First-principles data

C$_2$GaSSc$_4$ (space group P$\bar{6}$m2, #187) by DFT (r2SCAN) => unscreened plasma frequency 3.01 eV, root-mean-square Fermi velocity 3.84 ×10⁵ m/s, ρ$_{0λ}$ product 37.0 ×10⁻¹⁶ Ω m², ħω_p,min 0.16 eV, maximum plasma frequency 3.69 eV, figure of merit ρλ along the optimal transport axis 24.8 ×10⁻¹⁶ Ω m²
As$_4$CaSr$_2$U (space group P2/m, #10) by r2SCAN+rVV10 => unscreened plasma frequency 1.20 eV, root-mean-square Fermi velocity 2.50 ×10⁵ m/s, ρ$_{0λ}$ product 89.6 ×10⁻¹⁶ Ω m², ħω_p,min 0.70 eV, maximum plasma frequency 1.61 eV, figure of merit ρλ along the optimal transport axis 46.8 ×10⁻¹⁶ Ω m²
CoNiRh (space group Imm2) by DFT (r2SCAN) => unscreened plasma frequency 6.03 eV, root-mean-square Fermi velocity 4.14 ×10⁵ m/s, ρ$_{0λ}$ product 7.25 ×10⁻¹⁶ Ω m², ħω_p,min 5.50 eV, maximum plasma frequency 6.76 eV, figure of merit ρλ along the optimal transport axis 5.49 ×10⁻¹⁶ Ω m²
Ag$_5$Zn (space group R32, #155) by DFT (r2SCAN) => unscreened plasma frequency 7.97 eV, root-mean-square Fermi velocity 12.5 ×10⁵ m/s, ρ$_{0λ}$ product 10.1 ×10⁻¹⁶ Ω m², ħω_p,min 7.88 eV, maximum plasma frequency 8.14 eV, figure of merit ρλ along the optimal transport axis 9.96 ×10⁻¹⁶ Ω m²
CuGa$_2$PdTi$_2$ (space group P$\bar{6}$m2, #187) by DFT (r2SCAN) => unscreened plasma frequency 3.68 eV, root-mean-square Fermi velocity 4.38 ×10⁵ m/s, ρ$_{0λ}$ product 16.8 ×10⁻¹⁶ Ω m², ħω_p,min 2.81 eV, maximum plasma frequency 4.98 eV, figure of merit ρλ along the optimal transport axis 9.92 ×10⁻¹⁶ Ω m²
Eu$_3$NpO$_7$ (space group P$\bar{1}$, #2) by DFT (r2SCAN) => unscreened plasma frequency 0.30 eV, root-mean-square Fermi velocity 0.21 ×10⁵ m/s, ρ$_{0λ}$ product 127 ×10⁻¹⁶ Ω m², ħω_p,min 0.20 eV, maximum plasma frequency 0.36 eV, figure of merit ρλ along the optimal transport axis 93.3 ×10⁻¹⁶ Ω m²
C$_3$Sc$_2$W$_2$ (space group C2/m, #12) by DFT (r2SCAN) => unscreened plasma frequency 3.59 eV, root-mean-square Fermi velocity 4.91 ×10⁵ m/s, ρ$_{0λ}$ product 19.8 ×10⁻¹⁶ Ω m², ħω_p,min 2.60 eV, maximum plasma frequency 4.21 eV, figure of merit ρλ along the optimal transport axis 14.8 ×10⁻¹⁶ Ω m²
B$_2$Fe$_4$Zr (space group P4$_2$/mnm, #136) by DFT (r2SCAN) => unscreened plasma frequency 3.75 eV, root-mean-square Fermi velocity 3.33 ×10⁵ m/s, ρ$_{0λ}$ product 12.8 ×10⁻¹⁶ Ω m², ħω_p,min 3.61 eV, maximum plasma frequency 4.00 eV, figure of merit ρλ along the optimal transport axis 12.5 ×10⁻¹⁶ Ω m²